Simulation summary

Formula	Symmetry	Theory	Volume [Å³ per atom]
Ta3MoC4	No. 221	PBE	11.0